First-principles data

* monoclinic Al2Si2O7 in C2/c: DD-RSH-CAM calculated Eg^dir − Eg (DD-RSH-CAM) 0.00 eV
* Ba5SrO6 in C2/m: r2SCAN bulk modulus 78 GPa
* hexagonal Ti4SiC3 in P6_3/mmc, double counting: fixed, bands: r2scan, kelvin: 600: r2SCAN+DMFT at 600 K with a fixed double counting, paramagnetic DMFT bandgap Eg in the PM phase 0.0 eV, DMFT mass enhancement 1.10, long-lived local magnetic moment (DMFT) 0.06 μ_B, DMFT instantaneous local magnetic moment 1.527 μ_B
* trigonal ordered Mg0.2Zn0.8Te in P3m1: r2SCAN+rVV10 density ρ 5.24 g cm⁻³, decomposition energy (negative if stable) 17 meV per atom, E_coh 2.70 eV atom⁻¹
* rhombohedral ordered Ta0.5Nb0.5C in R-3m, (10-14) surface: r2SCAN surface formation energy 1.62 J m-2
* cubic ordered W0.25Mo0.75 in Fm-3m, (2 1 1) surface: r2SCAN vacuum work function 4.08 eV
* tetragonal BaLa2PtO5 in P4/mbm: GW (G0W0 from HSE06) calculated band-gap energy 4.25 eV
* zinc-blende beryllium selenide in F-43m, (1 1 0) surface: r2SCAN+rVV10 ionization potential 6.22 eV